## Na₂Mg₂CSe (space group Pmm2, no. 25), at the lattice parameters of Na₂Mg₂CTe
PBEsol results
electronic density of states near the Fermi level (within about 0.2 eV): 0.081 states/eV per atom

## RhHgPb₄ (space group I422, no. 97)
revTPSS results
electronic density of states near the Fermi level (within about 0.2 eV): 0.561 states/eV per atom

## SrRu₂As₂ (space group I4/mmm, no. 139)
PBE results
electronic density of states near the Fermi level (within about 0.2 eV): 0.364 states/eV per atom

## Ni₄PtSi₃ (space group R3, no. 146)
PBEsol results
electronic density of states near the Fermi level (within about 0.2 eV): 0.489 states/eV per atom

## hexagonal Co2Ge (space group P63/mmc)
LDA results
electronic density of states near the Fermi level (within about 0.2 eV): 1.098 states/eV per atom

## SbTaP₂I₂ (space group P6̄m2, no. 187), under an applied pressure of 1.5 GPa
PBE+D3(BJ) results
electronic density of states near the Fermi level (within about 0.2 eV): 0.414 states/eV per atom

## BaCuGaP2 (space group I-4m2)
rev-vdW-DF2 results
remark: doubtful
electronic density of states near the Fermi level (within about 0.2 eV): 0.106 states/eV per atom

## Pb₅GeSi₂ (space group Cm, no. 8)
LAK results
electronic density of states near the Fermi level (within about 0.2 eV): 0.154 states/eV per atom